According to r²SCAN, Nb2RuB2 (space group P4/mnc) has a net spin moment of 0.00 μ_B/atom.
According to r²SCAN, SrCu4Al6 (space group P-6m2) has a net spin moment of 0.00 μ_B/atom.
According to r2SCANh, SnGeO4 (space group P21/c) has a net spin moment of 0.00 μ_B/atom.
According to r²SCAN, CuAu-I Ga0.5Al0.5As has a net spin moment of 0.00 μ_B/atom.
At the r²SCAN level, VCo4Be3 (space group P4/mmm) shows a net spin moment of 0.00 μ_B/atom.
According to r2SCAN+D4, Y3N2 (space group Fddd) has a net spin moment of 0.00 μ_B/atom.
According to r2SCAN+rVV10, PdHf6Mo11O48 (space group Cm) has a net spin moment of 0.00 μ_B/atom.
According to r²SCAN, Cu2CdGeSe2S2 (space group Pmn21) has a net spin moment of 0.00 μ_B/atom.
According to r²SCAN, Li2GeO3 (space group Cmc21) has a net spin moment of 0.00 μ_B/atom.
At the r2SCAN+rVV10 level, Tl3Co(NO2)6 (space group Fm-3) shows a net spin moment of 0.00 μ_B/atom.
At the r²SCAN level, CaPrAlO4 (space group Cmcm) (remark: 4f moments left out) shows a net spin moment of 0.00 μ_B/atom.
According to BEEF-vdW, ThFeAsN (space group P4/nmm) has a net spin moment of 0.00 μ_B/atom.